Calculated properties

With r2SCAN+rVV10, we obtain for tetragonal Ta2MoMnRu2 (I4mm, no. 107) (remark: doubtful: it includes the strain energy of another functional's geometry) an energy of mixing from Ta3MnRu2 and Mo3MnRu2 in the P4/mmm structure of 55.59 meV/atom.
With DFT (PBEsol), we obtain for tetragonal TaMo5Mn2Ru4 (I4mm, no. 107) (remark: doubtful: the cell and its end members may not have kept one structure) an energy of mixing from Ta3MnRu2 and Mo3MnRu2 in the P4/mmm structure of 32.15 meV/atom.